Simulation summary

formula & space group & case & method & remark & result \\
\hline
TaNb4CN4 & P3m1 & - & PBEsol & - & density of states within about 0.2 eV of the Fermi level 0.308 states/eV per atom \\
NiAs-type platinum monobismuthide & - & at 4.5 GPa & rev-vdW-DF2 & - & density of states within about 0.2 eV of the Fermi level 0.466 states/eV per atom; mean Fermi velocity 8.881 10⁵ m/s \\
W3Ge2Si4 & Fmm2 & - & MS2 & doubtful & density of states within about 0.2 eV of the Fermi level 0.113 states/eV per atom \\
Pd6Ge2Si & P-6 & +0.5% biaxial strain in the (0001) plane & r²SCAN & - & density of states within about 0.2 eV of the Fermi level 0.208 states/eV per atom \\
L12 CuPt3 & Pm-3m & - & PBE & - & density of states within about 0.2 eV of the Fermi level 0.857 states/eV per atom \\
SnSi3C2Ge2 & Pmm2 & +1% biaxial strain in the (001) plane & r²SCAN & - & density of states within about 0.2 eV of the Fermi level 0.204 states/eV per atom; energy relative to the unstrained cell 1.963 meV/atom; mean in-plane stress, positive in tension 1.894 GPa \\
Nb2Cr2CN & P4mm & - & r²SCAN & - & density of states within about 0.2 eV of the Fermi level 0.408 states/eV per atom \\
SnCdO2 & P4/nmm & on the lattice of SnGeO2 & LDA & - & density of states within about 0.2 eV of the Fermi level 0.545 states/eV per atom \\
Fe4Co3Pd & Cmmm & on the lattice of Fe4Co3Ni & WC & - & density of states within about 0.2 eV of the Fermi level 0.961 states/eV per atom; spin polarisation near the Fermi level -70.11 %; largest spin moment on one atom 2.760 μB \\
RuSi2 & Fm-3m & - & PBE & - & density of states within about 0.2 eV of the Fermi level 0.757 states/eV per atom; mean Fermi velocity 5.625 10⁵ m/s \\
W2MoCrN4 & P-3m1 & +1.5% uniaxial strain along [11-20] & r²SCAN & doubtful & density of states within about 0.2 eV of the Fermi level 0.427 states/eV per atom \\
fluorite-type nickel disilicide & - & - & PBE & - & density of states within about 0.2 eV of the Fermi level 0.304 states/eV per atom; mean Fermi velocity 6.861 10⁵ m/s; shear modulus (Hill average) 47.31 GPa; Young's modulus (Hill average) 128.0 GPa; elastic constant C11 180.9 GPa; elastic constant C12 126.7 GPa \\
RuMg & P4/mmm & - & PBE & - & density of states within about 0.2 eV of the Fermi level 1.487 states/eV per atom; mean Fermi velocity 3.493 10⁵ m/s \\
AuAgIn & P6_3/mmc & - & PBEsol & - & density of states within about 0.2 eV of the Fermi level 0.225 states/eV per atom \\
CoNiAl2 & P2_1 & -3% uniaxial strain along [100] & AM05 & - & density of states within about 0.2 eV of the Fermi level 0.741 states/eV per atom \\
HfW & Pm-3m & +2.4% biaxial strain in the (110) plane, other dimensions held & PBEsol & - & density of states within about 0.2 eV of the Fermi level 1.624 states/eV per atom; mean Fermi velocity 4.859 10⁵ m/s; energy relative to the unstrained cell 25.90 meV/atom; mean in-plane stress, positive in tension 9.171 GPa \\
beta-cobalt monoaluminide & - & +2.25% uniaxial strain along [001] & WC & - & density of states within about 0.2 eV of the Fermi level 0.425 states/eV per atom \\
PtRuNi2Si4 & Pm & - & PBE & - & density of states within about 0.2 eV of the Fermi level 0.243 states/eV per atom \\
HgSnAsBi & R3m & - & optB88-vdW & - & density of states within about 0.2 eV of the Fermi level 0.380 states/eV per atom \\
B2 TiPd & - & - & BLYP & - & density of states within about 0.2 eV of the Fermi level 1.628 states/eV per atom; mean Fermi velocity 3.425 10⁵ m/s \\
MnCo2 & P-3m1 & at 2.5 GPa & LDA & - & density of states within about 0.2 eV of the Fermi level 1.478 states/eV per atom; mean Fermi velocity 2.983 10⁵ m/s \\
ordered TiSi0.5Ge0.5 & P2/m & - & PBEsol & - & density of states within about 0.2 eV of the Fermi level 0.571 states/eV per atom; mean Fermi velocity 3.555 10⁵ m/s \\
MnP-type nickel monogermanide & - & +1.5% biaxial strain in the (001) plane, other dimensions held & PBE & - & density of states within about 0.2 eV of the Fermi level 0.331 states/eV per atom; energy relative to the unstrained cell 5.769 meV/atom; mean in-plane stress, positive in tension 4.468 GPa \\
SnGeC & Imm2 & - & SCAN & - & density of states within about 0.2 eV of the Fermi level 0.300 states/eV per atom \\